{"formula": "VSn₂PtSe₈", "sg": "P2/m", "case": "Cl substitutional on Se (next to 1 Pt and 2 Sn), 1 in every 16 substituted", "xc": "HSE03", "net spin magnetisation per cell [μ_B]": 3.292, "largest single-site spin moment (m_max) [μ_B]": 1.905}
{"formula": "Ga₃AlN₂Sb₂", "sg": "P1", "case": "neutral antisite Sb on the Ga sublattice (site 6 of 6), 32-site supercell", "xc": "r²SCAN", "largest atomic shift in the host crystal [Å]": 0.291}
{"formula": "Zr₂MoCu", "sg": "Fm-3m", "xc": "r²SCAN", "lattice constant a [Å]": 6.595}
{"formula": "TiMoSi", "sg": "Pnma", "case": "vanadium substitutional on Mo, 1 in every 8 substituted", "xc": "r²SCAN", "lattice constant a [Å]": 6.706, "b-axis length [Å]": 3.345, "c [Å]": 8.035, "average bond length at the dopant site (10 nearest neighbors) [Å]": 2.687, "relative change in volume per atom [%]": -0.703}
{"formula": "Zr₅ZnSb₃", "sg": "P6₃/mcm", "case": "Cd substitutional on Zn, 1 in every 4 substituted", "xc": "GGA-PBEsol", "density of electronic states g(E) within roughly 0.4 eV on either side of the Fermi level [states/eV per atom]": 0.527}
{"formula": "V15Ru", "sg": "Pm-3m", "case": "neutral C interstitial, 32-atom cell", "xc": "GGA-PBEsol", "density of electronic states g(E) within roughly 0.4 eV on either side of the Fermi level [states/eV per atom]": 1.245}
{"formula": "Ta₄CoRu₇Al₄", "sg": "P-43m", "xc": "r²SCAN", "net spin moment [μB/atom]": 0.06}
{"formula": "orthorhombic ZnSiN₂", "sg": "Pna2₁", "case": "Cu substitutional on Zn, 1 in every 8 substituted", "xc": "DSH", "remark": "doubtful", "calculated widest gap in the density of states around EF [eV]": 5.045}
{"formula": "TiNb₂Si₆", "sg": "C222", "xc": "PET-OMat-S (machine-learned potential)", "GH [GPa]": 117.2, "isotropic Young's modulus in the Voigt–Reuss–Hill (VRH) scheme [GPa]": 283.1, "max. Γ phonon freq. (computed cell) [1/cm]": 390.0, "isotropic Poisson ratio (VRH)": 0.207, "polycrystalline longitudinal elastic wave velocity vl [km s⁻¹]": 7.904, "isotropic aggregate VS [km s⁻¹]": 4.804}
{"formula": "SrGa₂B₂O₇", "sg": "R32", "case": "Al substitutional on B, 1 in every 8 substituted", "xc": "HSE", "calculated widest gap in the density of states around EF [eV]": 5.495, "calculated E_gap (HOMO-LUMO) [eV]": 5.495}
{"formula": "Zn₃Al", "sg": "R-3m", "case": "(11-20) surface, 4.2 Å thick film", "xc": "r²SCAN", "density of electronic states g(E) within roughly 0.2 eV on either side of the Fermi level [states/eV per atom]": 0.298}
{"formula": "MgPd3Au3", "sg": "P63/m", "xc": "PET-OMat-S (machine-learned potential)", "softest optical mode frequency at q = 0 (negative if unstable) [1/cm]": 61.40}